Computed values

Task: estimate the DFT-r2SCAN result for Hf2Rh3In2 in #160.
Answer: shear modulus μ 58 GPa and Young modulus 154 GPa

Task: estimate the DFT-r2SCAN result for delafossite AgScO2 in R-3m.
Answer: shear modulus μ 40 GPa and Young modulus 109 GPa

Task: estimate the r²SCAN+rVV10 result for PbSn2Te3 in #164.
Answer: shear modulus μ 31 GPa and Young modulus 76 GPa

Task: estimate the DFT-r2SCAN result for EuNiSi3 in #107.
Answer: shear modulus μ 68 GPa and Young modulus 168 GPa

Q: What does r²SCAN+rVV10 give for Zn7P10 in #43?
A: The shear modulus μ is 49 GPa and the Young modulus is 121 GPa.

Task: estimate the DFT-r2SCAN result for ScAgGa in #187.
Answer: shear modulus μ 50 GPa and Young modulus 127 GPa

Task: estimate the r²SCAN+rVV10 result for stillwellite-type BaBAsO5.
Answer: shear modulus μ 45 GPa and Young modulus 116 GPa

Task: estimate the DFT-r2SCAN result for Ca5Co3Si4O16 in #2.
Answer: shear modulus μ 51 GPa and Young modulus 132 GPa

Q: What does DFT-r2SCAN give for AgAsSe in #62?
A: The shear modulus μ is 11 GPa and the Young modulus is 30 GPa.

Task: estimate the r²SCAN+rVV10 result for MgHgZn2Se4 in #82.
Answer: shear modulus μ 21 GPa and Young modulus 56 GPa

Task: estimate the DFT-r2SCAN result for Hf6Ni7Ga16 in #225.
Answer: shear modulus μ 73 GPa and Young modulus 188 GPa

Q: What does DFT-r2SCAN give for MgCd2Te3 in #9?
A: The shear modulus μ is 14 GPa and the Young modulus is 37 GPa.